DFT results

We ran SCAN on B1 YN (biaxially strained by +1.6% in the (001) plane) and found that its strain energy is 9.218 meV per atom and its average in-plane normal stress (+ tensile, − compressive) is 5.541 GPa.
We ran DFT-PBE on orthorhombic In$_{2}$Al$_{2}$AsPSb$_{2}$ in #25 (-1.5% strain applied along the [100] axis) and found that its strain energy is 1.605 meV per atom and its applied uniaxial stress (σ > 0 for tension) is -1.145 GPa.
When Ti2ZrNbGe2Si6 in C222 (-1.6% biaxial strain in the (010) plane) is calculated with PET-OMat-S (machine-learned potential), the strain energy is 6.965 meV per atom and the average in-plane normal stress (+ tensile, − compressive) is -4.676 GPa.
We ran DFT-PBE on CuAu-ordered Ga$_{2}$SbAs (biaxially strained by +0.8% in the (110) plane) and found that its strain energy is 0.831 meV per atom and its average in-plane normal stress (+ tensile, − compressive) is 0.678 GPa.
We ran PET-OMat-S (machine-learned potential) on orthorhombic GeSi$_{2}$O$_{6}$ in #21 (biaxially strained by -1% in the (100) plane) and found that its strain energy is 1.505 meV per atom and its average in-plane normal stress (+ tensile, − compressive) is -1.616 GPa.
When trigonal Ga$_{2}$AlAs$_{3}$ in #156 ((0001) biaxial strain, ε$_{∥}$ = +2.4%, ε$_{⊥}$ = 0) is calculated with DFT-PBE, the strain energy is 12.10 meV per atom and the average in-plane normal stress (+ tensile, − compressive) is 3.373 GPa.
When tetragonal CaMgF$_{4}$ in #123 (biaxially strained by +2% in the (100) plane) is calculated with DFT-PBE, the strain energy is 3.605 meV per atom and the average in-plane normal stress (+ tensile, − compressive) is 2.701 GPa.
When Ga2PAs in Cm (+4.5% biaxial strain in the (001) plane) is calculated with GFN1-xTB (tight binding), the strain energy is 29.50 meV per atom and the average in-plane normal stress (+ tensile, − compressive) is 4.327 GPa.
When Cd2Hg2Se3Te in Pm (+2.25% shear strain between [100] and [001]) is calculated with MACE-MPA-0 (machine-learned potential), the strain energy is 0.590 meV per atom and the shear component of the stress tensor is 0.261 GPa.
When orthorhombic Mn$_{2}$FeCo$_{3}$Ni$_{6}$ in #25 (biaxially strained by +0.8% in the (001) plane) is calculated with MACE-MPA-0 (machine-learned potential), the strain energy is 1.151 meV per atom and the average in-plane normal stress (+ tensile, − compressive) is 2.005 GPa.
We ran TPSS on hexagonal LiRuN in #186 (biaxially strained by +1.6% in the (0001) plane) and found that its strain energy is 8.266 meV per atom and its average in-plane normal stress (+ tensile, − compressive) is 6.436 GPa.
When TiTaRu2 in P4/mmm (+2% biaxial strain in the (110) plane) is calculated with PET-MAD-S 1.6 (machine-learned potential), the strain energy is 9.874 meV per atom and the average in-plane normal stress (+ tensile, − compressive) is 4.949 GPa.
When HgBa2Ca2Cu3O8 in P4/mmm (+2.4% uniaxial strain along [100], other dimensions held) is calculated with DFT-PBEsol, the strain energy is 4.734 meV per atom and the applied uniaxial stress (σ > 0 for tension) is 4.554 GPa.
We ran Stillinger-Weber (force field) on Cd4TeSSe2 in P3m1, #156 (biaxially strained by -1.5% in the (0001) plane) and found that its strain energy is 4.166 meV per atom and its average in-plane normal stress (+ tensile, − compressive) is -1.602 GPa.
We ran MACE-MPA-0 (machine-learned potential) on monoclinic Li$_{4}$Mg in #12 (biaxially strained by +1.5% in the (001) plane) and found that its strain energy is 1.319 meV per atom and its average in-plane normal stress (+ tensile, − compressive) is 0.679 GPa.
We ran PET-MAD-S 1.6 (machine-learned potential) on monoclinic Sc$_{2}$In$_{2}$AlGaN$_{6}$ in #6 (biaxially strained by +1% in the (010) plane) and found that its strain energy is 3.216 meV per atom and its average in-plane normal stress (+ tensile, − compressive) is 4.585 GPa.
We ran PBE+D3(BJ) on LiC in Immm (+3% uniaxial strain along [001]) and found that its strain energy is 2.563 meV per atom and its applied uniaxial stress (σ > 0 for tension) is 2.504 GPa.
We ran DFT-r2SCAN on CaSrO4 in I422 (+3% uniaxial strain along [001], other dimensions held) and found that its strain energy is 8.062 meV per atom and its applied uniaxial stress (σ > 0 for tension) is 6.730 GPa.
We ran GFN1-xTB (tight binding) on rutile TiO2 in P42/mnm (-1.5% biaxial strain in the (001) plane) and found that its strain energy is 3.372 meV per atom and its average in-plane normal stress (+ tensile, − compressive) is -3.990 GPa.
We ran DFT-r2SCAN on tetragonal ScBa$_{2}$NbO$_{6}$ in #123 (biaxially strained by -0.8% in the (001) plane) and found that its strain energy is 2.288 meV per atom and its average in-plane normal stress (+ tensile, − compressive) is -2.938 GPa.
When trigonal BeZnSe$_{2}$ in #156 (sheared by +1.5% between the [0001] and [11-20] axes) is calculated with revPBE, the strain energy is 0.442 meV per atom and the shear component of the stress tensor is 0.406 GPa.
When rhombohedral Y$_{2}$Sc$_{5}$N$_{7}$ in #166 ((0001) biaxial strain, ε$_{∥}$ = -2.25%, ε$_{⊥}$ = 0) is calculated with DFT-r2SCAN, the strain energy is 21.04 meV per atom and the average in-plane normal stress (+ tensile, − compressive) is -12.26 GPa.
We ran DFT-PBE on orthorhombic Ti$_{2}$PtPdSi$_{2}$ in #31 (+2.4% strain applied along the [001] axis) and found that its strain energy is 6.423 meV per atom and its applied uniaxial stress (σ > 0 for tension) is 5.684 GPa.
When Nb3V3S8 in Pm (+1.2% biaxial strain in the (100) plane) is calculated with MACE-MPA-0 (machine-learned potential), the strain energy is 2.475 meV per atom and the average in-plane normal stress (+ tensile, − compressive) is 1.765 GPa.
We ran TPSS on a sheet of C (-1% biaxial strain in its plane) and found that its strain energy is 7.627 meV per atom and its average in-plane stress σ$_{2D}$ (+ tensile, − compressive) is -4.360 N/m.
We ran RPBE on an ultrathin sheet of Ga$_{2}$SeS (ε$_{biax}$ = -0.5% in plane) and found that its strain energy is -0.147 meV per atom and its average in-plane stress σ$_{2D}$ (+ tensile, − compressive) is -0.438 N/m.
We ran MACE-MPA-0 (machine-learned potential) on wurtzite CdSe (+3% uniaxial deformation along [0001], cell otherwise fixed) and found that its strain energy is 5.652 meV per atom and its applied uniaxial stress (σ > 0 for tension) is 1.961 GPa.
We ran GFN1-xTB (tight binding) on monoclinic In$_{4}$Ga$_{3}$AlN$_{8}$ in #6 (biaxially strained by +2% in the (001) plane) and found that its strain energy is 4.674 meV per atom and its average in-plane normal stress (+ tensile, − compressive) is 2.462 GPa.
When IrCuF8 in Imm2 (-1.5% uniaxial strain along [100]) is calculated with PET-OMat-S+D3(BJ) (machine-learned potential), the strain energy is 0.988 meV per atom and the applied uniaxial stress (σ > 0 for tension) is -1.592 GPa.
When an ultrathin sheet of CuSnO$_{2}$ (ε$_{biax}$ = +1.5% in plane) is calculated with DFT-PBEsol, the strain energy is 5.183 meV per atom and the average in-plane stress σ$_{2D}$ (+ tensile, − compressive) is 1.484 N/m.
When trigonal Te (biaxially strained by +2.4% in the (0001) plane) is calculated with DFT (LDA), the strain energy is 3.922 meV per atom and the average in-plane normal stress (+ tensile, − compressive) is 0.973 GPa.
When rhombohedral InAlO$_{3}$ in #155 (biaxially strained by -3.6% in the (10-10) plane) is calculated with DFT (LDA), the strain energy is 29.78 meV per atom and the average in-plane normal stress (+ tensile, − compressive) is -13.04 GPa.